1. the reaction Ni(dmap)2* → Ni(dmap)* + dmap* on Al/Ni-terminated NiAl(110) precovered with 11.0 H per nm², 1.64 nm² cell, dmap: 1-dimethylamino-2-propoxide: harmonic transition-state theory on RPBE//rev-vdW-DF2 (remark: the barrier may be far too high, as the path may not begin at the reactant's lowest pose; the saddle has no imaginary mode on a rigid slab; the surface itself rearranges; a lower path may have been missed; any barrier to entering the layer is left out; DFT didn't follow the whole path; may be too fast, as any rise to the separated fragments isn't counted) log10 of the reaction probability per collision from the gas (300 °C, if the layer doesn't block it) -11.5
2. strontium titanium oxide (SrTiO3) (#221), (100) slab, cubic perovskite structure, 15.6 Å slab, relaxed in the 1×1 cell, cut between atomic planes 1.95 Å apart, with Sr and O outermost on one side and Ti and O on the other, on the side cut with Ti and O outermost, for the Ti atom 0.09 Å below the outermost atom: DFT-r2SCAN (remark: in r2SCAN the structure is unstable, or nearly so, even before it's strained; may depend on the slab's thickness) outward displacement from the bulk site -0.11 Å, lateral displacement from the bulk site 0.09 Å, Bader charge 2.27 e, shortest Ti-O distance 1.845 Å
3. reaction Ru(cymene)(chd)* → Ru(cyclo[C(C(CH3)2)CHCHC(CH3)CHCH])(chd)* + H* on Ru(10-11), chd: 1,3-cyclohexadiene, cymene: p-cymene: r²SCAN+rVV10//rev-vdW-DF2 (remark: this method puts whole depositions too far uphill; an adsorbate's ring lies on the surface, and has nearly left its metal) reaction energy (each species adsorbed separately) -3.94 eV
4. amorphous indium zinc oxide with an atomic In:Zn ratio of 5:1, Zn atom (bonded to 4 O at 1.92 to 2.19 Å), pristine structure from quench run 4: r²SCAN with semicore states (remark: such values missed their lab check; a learned potential made the glass) quadrupole coupling C_Q of ⁶⁷Zn 42.4 MHz
5. amorphous indium gallium oxide with an atomic In:Ga ratio of 1:2, O atom (neighbours Ga at 1.84 Å (which has 4 O), Ga at 1.88 Å (4 O), Ga at 2.00 Å (6 O)), pristine structure from quench run 8: r²SCAN ΔSCF (remark: not checked against measurements; a learned potential made the glass) core-level O 1s binding-energy shift (relative to its element's mean in the defect-free film) 0.36 eV
6. alpha-quartz germanium oxide (#152), cerium-on-germanium substitution: DFT-HSE06 distance from the Ce atom to its nearest neighbour, O (charge +2) 1.96 Å, displacement of the Ce atom from the lattice site (charge +2) 1.44 Å, distance from the Ce atom to its nearest neighbour, O (charge +1) 2.00 Å, displacement of the Ce atom from the lattice site (charge +1) 1.12 Å, distance from the Ce atom to its nearest neighbour, O (charge 0) 2.07 Å, displacement of the Ce atom from the lattice site (charge 0) 0.28 Å
7. wurtzite zinc(II) oxide (#186), silver-on-zinc substitution next to an oxygen vacancy, spin-polarized, total moment 0 μB at charge state +1 and 1 μB at charge state 0: DD-r²SCAN + one-dimensional multiphonon theory with HSE06 coupling (remark: one charge is never the lowest (negative U); from an extrapolated curve; near or past the s-wave limit, so it only shows fast capture; such values missed their lab check badly, and real capture can be far faster) direct multiphonon capture cross-section at 300 K (electron capture at charge +1) 4.2e-12 cm²
8. low quartz (silicon dioxide), sulfur-on-oxygen substitution next to an oxygen vacancy, charge +1, spin 1/2, about C1 symmetry, nucleus: S with 2 Si at 2.10 Å, part of the defect, 2.1 Å from the atom with the most spin: DD-PBE0 on HSE06 geometries (remark: this charge is never the stable one) net spin on the atom (in its Voronoi cell) 0.102 electrons